DFT results

Formula & Symmetry & System & Functional & Result & experiment \\
\hline
ZrTe & R$\bar{3}$m, no. 166 & - & r²SCAN & ρ$_{calc}$ 6.27 g/cm³; E$_{compound}$ − E$_{competing}$ phases 476 meV atom⁻¹; energy of cohesion 4.54 eV per atom; N(E$_{F}$) 0.67 per eV per atom & - \\
GaTe & R$\bar{3}$m, no. 166 & - & r2SCAN+rVV10 & ρ$_{calc}$ 5.39 g/cm³; E$_{compound}$ − E$_{competing}$ phases 6 meV atom⁻¹; energy of cohesion 3.18 eV per atom & GaTe (monoclinic, C2/m): density 5.44 g/cm³ \\
AuRuTa$_{2}$ & Pmma, no. 51 & - & r²SCAN & ρ$_{calc}$ 16.42 g/cm³; E$_{compound}$ − E$_{competing}$ phases 112 meV atom⁻¹; energy of cohesion 6.58 eV per atom; N(E$_{F}$) 0.64 per eV per atom & - \\
Mo$_{3}$P$_{4}$O$_{14}$ & P1, no. 1 & - & r2SCAN+U & ρ$_{calc}$ 3.84 g/cm³; E$_{compound}$ − E$_{competing}$ phases 70 meV atom⁻¹ & - \\
Ni$_{23}$Y$_{6}$ & P3m1, no. 156 & - & r²SCAN & ρ$_{calc}$ 7.66 g/cm³; E$_{compound}$ − E$_{competing}$ phases 61 meV atom⁻¹; energy of cohesion 4.80 eV per atom; N(E$_{F}$) 0.78 per eV per atom & - \\
Zr$_{6}$MgO$_{12}$ & R$\bar{3}$, no. 148 & - & r²SCAN & ρ$_{calc}$ 5.68 g/cm³; E$_{compound}$ − E$_{competing}$ phases 66 meV atom⁻¹; energy of cohesion 7.19 eV per atom; N(E$_{F}$) 0.20 per eV per atom & - \\
SnAs$_{2}$F$_{12}$ & P2$_{1}$3, no. 198 & - & r²SCAN & ρ$_{calc}$ 3.95 g/cm³; energy of cohesion 3.58 eV per atom & - \\
CuKGe & P2$_{1}$3, no. 198 & - & r²SCAN & ρ$_{calc}$ 4.00 g/cm³; energy of cohesion 2.88 eV per atom; N(E$_{F}$) 0.163 per eV per atom & - \\
YGe & Cmcm, no. 63 & - & r²SCAN & ρ$_{calc}$ 5.87 g/cm³; E$_{compound}$ − E$_{competing}$ phases 28 meV atom⁻¹; energy of cohesion 4.95 eV per atom; N(E$_{F}$) 0.46 per eV per atom & - \\
delafossite AlCuO$_{2}$ & R$\bar{3}$m, no. 166 & - & r2SCAN+rVV10 & ρ$_{calc}$ 5.18 g/cm³; E$_{compound}$ − E$_{competing}$ phases -20 meV atom⁻¹; energy of cohesion 5.72 eV per atom & density 5.104 g/cm³ (rhombohedral, X-ray) \\
W$_{3}$Ta$_{2}$Mg$_{2}$N$_{8}$ & Cmcm, no. 63 & - & r²SCAN & ρ$_{calc}$ 11.48 g/cm³; energy of cohesion 6.51 eV per atom & - \\
InRhO4 & P21/c & - & r²SCAN & ρ$_{calc}$ 6.69 g/cm³; E$_{compound}$ − E$_{competing}$ phases 132 meV atom⁻¹; energy of cohesion 4.32 eV per atom; N(E$_{F}$) 0.19 per eV per atom & - \\
Ge$_{2}$TeO$_{6}$ & P31m, no. 157 & - & r2SCAN+D4 & ρ$_{calc}$ 6.22 g/cm³; E$_{compound}$ − E$_{competing}$ phases 106 meV atom⁻¹ & - \\
Ag4Ga3AlTe8 & P-4 & - & r2SCAN+rVV10 & ρ$_{calc}$ 5.81 g/cm³; E$_{compound}$ − E$_{competing}$ phases 0 meV atom⁻¹; energy of cohesion 3.17 eV per atom & - \\
Ba$_{2}$TeS & R$\bar{3}$m, no. 166 & - & r2SCAN+rVV10 & ρ$_{calc}$ 4.80 g/cm³; E$_{compound}$ − E$_{competing}$ phases 31 meV atom⁻¹; energy of cohesion 4.76 eV per atom & - \\
KVN2 & C2/c & - & r2SCAN+rVV10 & ρ$_{calc}$ 2.65 g/cm³; E$_{compound}$ − E$_{competing}$ phases 177 meV atom⁻¹; energy of cohesion 4.67 eV per atom & - \\
Nb$_{3}$Ti$_{5}$B$_{8}$C$_{4}$ & R$\bar{3}$m, no. 166 & no spin & r²SCAN & ρ$_{calc}$ 5.71 g/cm³; energy of cohesion 7.08 eV per atom; N(E$_{F}$) 0.229 per eV per atom & - \\
NbAlTe & P4/nmm, no. 129 & - & r²SCAN & ρ$_{calc}$ 6.85 g/cm³; E$_{compound}$ − E$_{competing}$ phases 188 meV atom⁻¹; energy of cohesion 4.45 eV per atom; N(E$_{F}$) 0.37 per eV per atom & - \\
Ti$_{2}$S$_{3}$ & C2/m, no. 12 & - & r²SCAN & ρ$_{calc}$ 3.66 g/cm³; E$_{compound}$ − E$_{competing}$ phases 22 meV atom⁻¹; energy of cohesion 5.25 eV per atom; N(E$_{F}$) 0.61 per eV per atom & Ti2S3 (hexagonal): density 3.71 g/cm³ (theoretical density) \\
Sc3As & Pnma & - & r²SCAN & ρ$_{calc}$ 4.00 g/cm³; E$_{compound}$ − E$_{competing}$ phases 7 meV atom⁻¹; energy of cohesion 4.56 eV per atom; N(E$_{F}$) 0.52 per eV per atom & - \\
InSc$_{5}$N$_{5}$ & P4/mmm, no. 123 & - & r²SCAN & ρ$_{calc}$ 4.81 g/cm³; E$_{compound}$ − E$_{competing}$ phases 117 meV atom⁻¹; energy of cohesion 6.09 eV per atom; N(E$_{F}$) 0.08 per eV per atom & - \\
SnS$_{2}$ & R$\bar{3}$m, no. 166 & - & r2SCAN+rVV10 & ρ$_{calc}$ 4.34 g/cm³; E$_{compound}$ − E$_{competing}$ phases -84 meV atom⁻¹; energy of cohesion 3.73 eV per atom & SnS2 (P-3m1): cohesive energy 3.49 eV per atom (heats of formation); SnS2 (hexagonal, P-3m1): density 4.5 g/cm³ \\
Ra$_{2}$PoO$_{4}$ & I4/mmm, no. 139 & - & r²SCAN & ρ$_{calc}$ 8.75 g/cm³; E$_{compound}$ − E$_{competing}$ phases -7 meV atom⁻¹; energy of cohesion 4.46 eV per atom & - \\
AlLaSrO$_{4}$ & Cmcm, no. 63 & - & r²SCAN & ρ$_{calc}$ 5.94 g/cm³; E$_{compound}$ − E$_{competing}$ phases 8 meV atom⁻¹; energy of cohesion 6.40 eV per atom & AlLaSrO4 (tetragonal, I4/mmm): density 5.93 g/cm³ \\
ZnBe4O5 & P21 & - & r²SCAN & ρ$_{calc}$ 3.91 g/cm³; energy of cohesion 5.74 eV per atom & - \\
NiV & P4/mmm, no. 123 & - & OFR2 & ρ$_{calc}$ 7.94 g/cm³; N(E$_{F}$) 0.89 per eV per atom & - \\
W$_{3}$MnO$_{12}$ & P$\bar{1}$, no. 2 & - & r2SCAN+U & ρ$_{calc}$ 6.51 g/cm³; E$_{compound}$ − E$_{competing}$ phases 168 meV atom⁻¹ & - \\
Al$_{3}$GaO$_{6}$ & Ia$\bar{3}$, no. 206 & - & r²SCAN & ρ$_{calc}$ 4.52 g/cm³; E$_{compound}$ − E$_{competing}$ phases 57 meV atom⁻¹; energy of cohesion 6.01 eV per atom & - \\
GaNi$_{2}$Si & P2$_{1}$, no. 4 & - & r²SCAN & ρ$_{calc}$ 7.69 g/cm³; E$_{compound}$ − E$_{competing}$ phases 47 meV atom⁻¹; energy of cohesion 4.63 eV per atom; N(E$_{F}$) 0.37 per eV per atom & - \\
Ti$_{4}$Ag$_{3}$NaO$_{12}$ & Im$\bar{3}$, no. 204 & - & r²SCAN & ρ$_{calc}$ 5.64 g/cm³; E$_{compound}$ − E$_{competing}$ phases 40 meV atom⁻¹; energy of cohesion 5.29 eV per atom; N(E$_{F}$) 0.36 per eV per atom & - \\
Ta$_{2}$Sn$_{2}$Sc$_{2}$N$_{3}$ & P$\bar{3}$m1, no. 164 & - & r²SCAN & ρ$_{calc}$ 8.76 g/cm³; E$_{compound}$ − E$_{competing}$ phases 139 meV atom⁻¹; energy of cohesion 6.18 eV per atom; N(E$_{F}$) 0.25 per eV per atom & - \\
Zn$_{3}$Pd$_{4}$Si & P4/mmm, no. 123 & - & GGA-PBEsol & ρ$_{calc}$ 9.88 g/cm³; E$_{compound}$ − E$_{competing}$ phases 35 meV atom⁻¹; N(E$_{F}$) 0.41 per eV per atom & - \\